{"formula": "cubic carbon", "sg": "Fd-3m, no. 227", "case": "substitutional Be complexed with substitutional Ge, charge -1, spin 1/2, about C3v symmetry, nucleus: Be with 3 C at 1.61 Å and 1 Ge at 1.88 Å, part of the defect, 1.88 Å from the atom with the most spin", "xc": "DD-PBE0 on HSE06 geometries", "isotropic part of the beryllium-9 hyperfine coupling tensor [MHz]": -23.2, "⁹Be anisotropic hyperfine parameter b (A∥ = a + 2b) [MHz]": -4.46, "beryllium-9 nuclear quadrupole coupling constant (NQCC) [MHz]": 1.89, "Voronoi atomic spin population ρ [electrons]": 0.206}
{"formula": "4H-SiC", "sg": "P63mc", "case": "Be on Si's site next to P on Si's site, 4H polytype, charge 0, spin 1/2, on the hexagonal site of Si and the quasi-cubic site of Si, about C1 symmetry, nucleus: Be with 3 C at 1.81 to 1.87 Å, part of the defect, 2.28 Å from the atom with the most spin", "xc": "DD-PBE0 on HSE06 geometries", "isotropic part of the beryllium-9 hyperfine coupling tensor [MHz]": 2.08, "⁹Be anisotropic hyperfine parameter b (A∥ = a + 2b) [MHz]": -1.41, "beryllium-9 nuclear quadrupole coupling constant (NQCC) [MHz]": 1.60, "Voronoi atomic spin population ρ [electrons]": 0.056}
{"formula": "monoclinic zirconia", "sg": "P21/c, no. 14", "case": "substitutional Be on the Zr site, charge -1, spin 1/2, about C1 symmetry, nucleus: Be with 3 O at 1.53 to 1.57 Å and 1 Zr at 2.61 Å, part of the defect, 3.27 Å from the atom with the most spin", "xc": "HSE06", "remark": "this charge is never the stable one", "isotropic part of the beryllium-9 hyperfine coupling tensor [MHz]": 0.12, "⁹Be anisotropic hyperfine parameter b (A∥ = a + 2b) [MHz]": -0.25, "beryllium-9 nuclear quadrupole coupling constant (NQCC) [MHz]": 2.04, "EFG asymmetry (V_xx − V_yy)/V_zz": 0.25, "Voronoi atomic spin population ρ [electrons]": 0.000}
{"formula": "wurtzite AlN", "sg": "P63mc", "case": "Be on Al's site next to interstitial H, charge -1, spin 1/2, about Cs symmetry, nucleus: Be with 4 N at 1.81 to 1.86 Å, part of the defect, 2.37 Å from the atom with the most spin", "xc": "HSE06", "remark": "this charge is never the stable one", "isotropic part of the beryllium-9 hyperfine coupling tensor [MHz]": -1.02, "⁹Be anisotropic hyperfine parameter b (A∥ = a + 2b) [MHz]": -0.46, "beryllium-9 nuclear quadrupole coupling constant (NQCC) [MHz]": -0.12, "Voronoi atomic spin population ρ [electrons]": 0.001, "s-projected spin magnetization within the atom's PAW sphere [electrons]": 0.001, "N_p↑ − N_p↓ in the atom's PAW sphere [electrons]": 0.001}